According to transition-state theory on ωB97M-V//PBE0-D3(BJ), the gas-phase reaction AsH2(NEtMe) → AsH + HNEtMe (remark: not checked against measurements; the products need a change of spin) has a log10 of the high-pressure-limit unimolecular rate constant k∞ in s⁻¹ at 200 °C of -6.5, a log10 of the high-pressure-limit unimolecular rate constant k∞ in s⁻¹ at 300 °C of -3.0 and a log10 of the high-pressure-limit unimolecular rate constant k∞ in s⁻¹ at 400 °C of -0.6. According to transition-state theory on ωB97M(2)//PBE0-D3(BJ), the gas-phase reaction Zn(vinyl)2 → ZnH(vinyl) + C2H2 (remark: not checked against measurements) has a log10 of the high-pressure-limit unimolecular rate constant k∞ in s⁻¹ at 200 °C of -13.2, a log10 of the high-pressure-limit unimolecular rate constant k∞ in s⁻¹ at 300 °C of -8.6 and a log10 of the high-pressure-limit unimolecular rate constant k∞ in s⁻¹ at 400 °C of -5.3. According to transition-state theory on ωB97M(2)//PBE0-D3(BJ), the gas-phase reaction InH2(OEt) → InH2(OH) + C2H4 (remark: not checked against measurements) has a log10 of the high-pressure-limit unimolecular rate constant k∞ in s⁻¹ at 200 °C of -15.0, a log10 of the high-pressure-limit unimolecular rate constant k∞ in s⁻¹ at 300 °C of -10.0 and a log10 of the high-pressure-limit unimolecular rate constant k∞ in s⁻¹ at 400 °C of -6.5. At the transition-state theory on r2SCAN-D4//PBE0-D3(BJ) level, the gas-phase reaction AlH2(OiPr) → AlH2(OH) + propene (remark: not checked against measurements) shows a log10 of the high-pressure-limit unimolecular rate constant k∞ in s⁻¹ at 200 °C of -12.7, a log10 of the high-pressure-limit unimolecular rate constant k∞ in s⁻¹ at 300 °C of -8.0 and a log10 of the high-pressure-limit unimolecular rate constant k∞ in s⁻¹ at 400 °C of -4.7. According to transition-state theory on ωB97M(2)//PBE0-D3(BJ), the gas-phase reaction GaMe2(OiPr) → GaHMe2 + Me2CO (remark: not checked against measurements; the saddle lies below the separated products) has a log10 of the high-pressure-limit unimolecular rate constant k∞ in s⁻¹ at 200 °C of -1.0, a log10 of the high-pressure-limit unimolecular rate constant k∞ in s⁻¹ at 300 °C of 1.5 and a log10 of the high-pressure-limit unimolecular rate constant k∞ in s⁻¹ at 400 °C of 3.2. At the transition-state theory on ωB97M-V//PBE0-D3(BJ) level, the gas-phase reaction TeH(nPr) → Te + C3H8 (remark: not checked against measurements; the products need a change of spin) shows a log10 of the high-pressure-limit unimolecular rate constant k∞ in s⁻¹ at 200 °C of -4.7, a log10 of the high-pressure-limit unimolecular rate constant k∞ in s⁻¹ at 300 °C of -1.6 and a log10 of the high-pressure-limit unimolecular rate constant k∞ in s⁻¹ at 400 °C of 0.6. According to transition-state theory on ωB97M(2)//PBE0-D3(BJ), the gas-phase reaction ZrCl3(NMe2) → ZrHCl3 + MeN=CH2 (remark: not checked against measurements; the saddle lies below the separated products) has a log10 of the high-pressure-limit unimolecular rate constant k∞ in s⁻¹ at 200 °C of -8.1, a log10 of the high-pressure-limit unimolecular rate constant k∞ in s⁻¹ at 300 °C of -4.3 and a log10 of the high-pressure-limit unimolecular rate constant k∞ in s⁻¹ at 400 °C of -1.7. According to transition-state theory on PBE0-D3(BJ)//ωB97M-V, the gas-phase reaction BMe2Et → BHMe2 + C2H4 (remark: not checked against measurements; the saddle lies below the separated products) has a log10 of the high-pressure-limit unimolecular rate constant k∞ in s⁻¹ at 200 °C of -4.1, a log10 of the high-pressure-limit unimolecular rate constant k∞ in s⁻¹ at 300 °C of -1.2 and a log10 of the high-pressure-limit unimolecular rate constant k∞ in s⁻¹ at 400 °C of 0.8. According to transition-state theory on r2SCAN-D4//PBE0-D3(BJ), the gas-phase reaction In(NiPr2)3 → In(NHiPr)(NiPr2)2 + propene (remark: not checked against measurements) has a log10 of the high-pressure-limit unimolecular rate constant k∞ in s⁻¹ at 200 °C of -12.4, a log10 of the high-pressure-limit unimolecular rate constant k∞ in s⁻¹ at 300 °C of -7.9 and a log10 of the high-pressure-limit unimolecular rate constant k∞ in s⁻¹ at 400 °C of -4.7. According to transition-state theory on r2SCAN-D4//PBE0-D3(BJ), the gas-phase reaction InMe2(NMe2) → InHMe2 + MeN=CH2 (remark: not checked against measurements) has a log10 of the high-pressure-limit unimolecular rate constant k∞ in s⁻¹ at 200 °C of -0.8, a log10 of the high-pressure-limit unimolecular rate constant k∞ in s⁻¹ at 300 °C of 1.7 and a log10 of the high-pressure-limit unimolecular rate constant k∞ in s⁻¹ at 400 °C of 3.5. At the transition-state theory on PBE0-D3(BJ) level, the gas-phase reaction Zr(NHMe)(OMe)3 → ZrH(OMe)3 + HN=CH2 (remark: not checked against measurements; the saddle lies below the separated products) shows a log10 of the high-pressure-limit unimolecular rate constant k∞ in s⁻¹ at 200 °C of -7.8, a log10 of the high-pressure-limit unimolecular rate constant k∞ in s⁻¹ at 300 °C of -4.2 and a log10 of the high-pressure-limit unimolecular rate constant k∞ in s⁻¹ at 400 °C of -1.7. At the transition-state theory on PBE0-D3(BJ) level, the gas-phase reaction Zr(NEtMe)4 → ZrH(NEtMe)3 + MeN=CHMe (remark: not checked against measurements; the saddle lies below the separated products) shows a log10 of the high-pressure-limit unimolecular rate constant k∞ in s⁻¹ at 200 °C of -5.3, a log10 of the high-pressure-limit unimolecular rate constant k∞ in s⁻¹ at 300 °C of -2.1 and a log10 of the high-pressure-limit unimolecular rate constant k∞ in s⁻¹ at 400 °C of 0.2. At the transition-state theory on r2SCAN-D4//PBE0-D3(BJ) level, the gas-phase reaction TiCl3(NMe2) → TiHCl3 + MeN=CH2 (remark: not checked against measurements; the saddle lies below the separated products) shows a log10 of the high-pressure-limit unimolecular rate constant k∞ in s⁻¹ at 200 °C of -11.2, a log10 of the high-pressure-limit unimolecular rate constant k∞ in s⁻¹ at 300 °C of -6.9 and a log10 of the high-pressure-limit unimolecular rate constant k∞ in s⁻¹ at 400 °C of -3.9. According to transition-state theory on PBE0-D3(BJ), the gas-phase reaction ZnH(OSiMe3) → Zn + SiMe3(OH) (remark: not checked against measurements) has a log10 of the high-pressure-limit unimolecular rate constant k∞ in s⁻¹ at 200 °C of -16.8, a log10 of the high-pressure-limit unimolecular rate constant k∞ in s⁻¹ at 300 °C of -11.5 and a log10 of the high-pressure-limit unimolecular rate constant k∞ in s⁻¹ at 400 °C of -7.7. According to transition-state theory on ωB97M(2)//PBE0-D3(BJ), the gas-phase reaction TeH(NEtMe) → TeH(NHMe) + C2H4 (remark: not checked against measurements) has a log10 of the high-pressure-limit unimolecular rate constant k∞ in s⁻¹ at 200 °C of -16.8, a log10 of the high-pressure-limit unimolecular rate constant k∞ in s⁻¹ at 300 °C of -11.5 and a log10 of the high-pressure-limit unimolecular rate constant k∞ in s⁻¹ at 400 °C of -7.8. According to transition-state theory on PBE0-D3(BJ)//ωB97M-V, the gas-phase reaction ZrEt4 → ZrHEt3 + C2H4 (remark: not checked against measurements; the saddle lies below the separated products) has a log10 of the high-pressure-limit unimolecular rate constant k∞ in s⁻¹ at 200 °C of -1.6, a log10 of the high-pressure-limit unimolecular rate constant k∞ in s⁻¹ at 300 °C of 0.7 and a log10 of the high-pressure-limit unimolecular rate constant k∞ in s⁻¹ at 400 °C of 2.3. According to transition-state theory on CCSD(T)//PBE0-D3(BJ), the gas-phase reaction AlEt2Cl → AlHEtCl + C2H4 (remark: not checked against measurements) has a log10 of the high-pressure-limit unimolecular rate constant k∞ in s⁻¹ at 200 °C of -3.3, a log10 of the high-pressure-limit unimolecular rate constant k∞ in s⁻¹ at 300 °C of -0.4 and a log10 of the high-pressure-limit unimolecular rate constant k∞ in s⁻¹ at 400 °C of 1.6. At the transition-state theory on CCSD(T)//PBE0-D3(BJ) level, the gas-phase reaction AlCl2(NHiPr) → AlCl2(NH2) + propene (remark: not checked against measurements) shows a log10 of the high-pressure-limit unimolecular rate constant k∞ in s⁻¹ at 200 °C of -22.2, a log10 of the high-pressure-limit unimolecular rate constant k∞ in s⁻¹ at 300 °C of -15.9 and a log10 of the high-pressure-limit unimolecular rate constant k∞ in s⁻¹ at 400 °C of -11.5. At the transition-state theory on PBE0-D3(BJ) level, the gas-phase reaction PH2(OH) → PH + H2O (remark: not checked against measurements; the products need a change of spin) shows a log10 of the high-pressure-limit unimolecular rate constant k∞ in s⁻¹ at 200 °C of -16.0, a log10 of the high-pressure-limit unimolecular rate constant k∞ in s⁻¹ at 300 °C of -10.8 and a log10 of the high-pressure-limit unimolecular rate constant k∞ in s⁻¹ at 400 °C of -7.2. According to transition-state theory on ωB97M(2)//PBE0-D3(BJ), the gas-phase reaction Bi(NEt2)3 → BiH(NEt2)2 + EtN=CHMe (remark: not checked against measurements) has a log10 of the high-pressure-limit unimolecular rate constant k∞ in s⁻¹ at 200 °C of -11.2, a log10 of the high-pressure-limit unimolecular rate constant k∞ in s⁻¹ at 300 °C of -6.9 and a log10 of the high-pressure-limit unimolecular rate constant k∞ in s⁻¹ at 400 °C of -3.8. According to transition-state theory on CCSD(T)//PBE0-D3(BJ), the gas-phase reaction SiMe3(StBu) → SiMe3(SH) + Me2C=CH2 (remark: not checked against measurements) has a log10 of the high-pressure-limit unimolecular rate constant k∞ in s⁻¹ at 200 °C of -12.4, a log10 of the high-pressure-limit unimolecular rate constant k∞ in s⁻¹ at 300 °C of -7.8 and a log10 of the high-pressure-limit unimolecular rate constant k∞ in s⁻¹ at 400 °C of -4.5. At the transition-state theory on ωB97M-V//PBE0-D3(BJ) level, the gas-phase reaction Si(nPr)(NMe2)3 → SiH(NMe2)3 + propene (remark: not checked against measurements) shows a log10 of the high-pressure-limit unimolecular rate constant k∞ in s⁻¹ at 200 °C of -25.1, a log10 of the high-pressure-limit unimolecular rate constant k∞ in s⁻¹ at 300 °C of -18.5 and a log10 of the high-pressure-limit unimolecular rate constant k∞ in s⁻¹ at 400 °C of -13.8. According to transition-state theory on ωB97M-V//PBE0-D3(BJ), the gas-phase reaction TeHI → Te + HI (remark: not checked against measurements; spin-contaminated; the products need a change of spin) has a log10 of the high-pressure-limit unimolecular rate constant k∞ in s⁻¹ at 200 °C of -4.1, a log10 of the high-pressure-limit unimolecular rate constant k∞ in s⁻¹ at 300 °C of -1.1 and a log10 of the high-pressure-limit unimolecular rate constant k∞ in s⁻¹ at 400 °C of 1.1. According to transition-state theory on ωB97M(2)//PBE0-D3(BJ), the gas-phase reaction Si(OMe)3(OEt) → Si(OH)(OMe)3 + C2H4 (remark: not checked against measurements) has a log10 of the high-pressure-limit unimolecular rate constant k∞ in s⁻¹ at 200 °C of -15.8, a log10 of the high-pressure-limit unimolecular rate constant k∞ in s⁻¹ at 300 °C of -10.7 and a log10 of the high-pressure-limit unimolecular rate constant k∞ in s⁻¹ at 400 °C of -7.0. According to transition-state theory on ωB97M-V//PBE0-D3(BJ), the gas-phase reaction AlMe2(tBu) → AlHMe2 + Me2C=CH2 (remark: not checked against measurements) has a log10 of the high-pressure-limit unimolecular rate constant k∞ in s⁻¹ at 200 °C of -2.5, a log10 of the high-pressure-limit unimolecular rate constant k∞ in s⁻¹ at 300 °C of 0.1 and a log10 of the high-pressure-limit unimolecular rate constant k∞ in s⁻¹ at 400 °C of 2.0. At the transition-state theory on ωB97M-V//PBE0-D3(BJ) level, the gas-phase reaction GaH2(hmds) → GaH + SiMe3(NHSiMe3) (hmds: bis(trimethylsilyl)amido) (remark: not checked against measurements) shows a log10 of the high-pressure-limit unimolecular rate constant k∞ in s⁻¹ at 200 °C of -13.9, a log10 of the high-pressure-limit unimolecular rate constant k∞ in s⁻¹ at 300 °C of -9.1 and a log10 of the high-pressure-limit unimolecular rate constant k∞ in s⁻¹ at 400 °C of -5.8. At the transition-state theory on r2SCAN-D4//PBE0-D3(BJ) level, the gas-phase reaction GaMe2(iBu) → GaHMe2 + Me2C=CH2 (remark: not checked against measurements) shows a log10 of the high-pressure-limit unimolecular rate constant k∞ in s⁻¹ at 200 °C of -0.2, a log10 of the high-pressure-limit unimolecular rate constant k∞ in s⁻¹ at 300 °C of 2.1 and a log10 of the high-pressure-limit unimolecular rate constant k∞ in s⁻¹ at 400 °C of 3.7. According to transition-state theory on ωB97M(2)//PBE0-D3(BJ), the gas-phase reaction SiH3F → SiH2 + HF (remark: not checked against measurements) has a log10 of the high-pressure-limit unimolecular rate constant k∞ in s⁻¹ at 200 °C of -26.8, a log10 of the high-pressure-limit unimolecular rate constant k∞ in s⁻¹ at 300 °C of -19.6 and a log10 of the high-pressure-limit unimolecular rate constant k∞ in s⁻¹ at 400 °C of -14.6. At the transition-state theory on r2SCAN-D4//PBE0-D3(BJ) level, the gas-phase reaction Se(tBu)2 → SeH(tBu) + Me2C=CH2 (remark: not checked against measurements) shows a log10 of the high-pressure-limit unimolecular rate constant k∞ in s⁻¹ at 200 °C of -5.6, a log10 of the high-pressure-limit unimolecular rate constant k∞ in s⁻¹ at 300 °C of -2.1 and a log10 of the high-pressure-limit unimolecular rate constant k∞ in s⁻¹ at 400 °C of 0.4. According to transition-state theory on ωB97M(2)//PBE0-D3(BJ), the gas-phase reaction ZnMe(NHtBu) → ZnMe(NH2) + Me2C=CH2 (remark: not checked against measurements) has a log10 of the high-pressure-limit unimolecular rate constant k∞ in s⁻¹ at 200 °C of -17.3, a log10 of the high-pressure-limit unimolecular rate constant k∞ in s⁻¹ at 300 °C of -11.9 and a log10 of the high-pressure-limit unimolecular rate constant k∞ in s⁻¹ at 400 °C of -8.2. At the transition-state theory on ωB97M(2)//PBE0-D3(BJ) level, the gas-phase reaction SbH2(OEt) → SbH3 + MeCHO (remark: not checked against measurements) shows a log10 of the high-pressure-limit unimolecular rate constant k∞ in s⁻¹ at 200 °C of -12.4, a log10 of the high-pressure-limit unimolecular rate constant k∞ in s⁻¹ at 300 °C of -7.8 and a log10 of the high-pressure-limit unimolecular rate constant k∞ in s⁻¹ at 400 °C of -4.6. According to transition-state theory on ωB97M(2)//PBE0-D3(BJ), the gas-phase reaction SbH2(OiPr) → SbH + iPrOH (remark: not checked against measurements; the products need a change of spin) has a log10 of the high-pressure-limit unimolecular rate constant k∞ in s⁻¹ at 200 °C of -8.1, a log10 of the high-pressure-limit unimolecular rate constant k∞ in s⁻¹ at 300 °C of -4.4 and a log10 of the high-pressure-limit unimolecular rate constant k∞ in s⁻¹ at 400 °C of -1.7.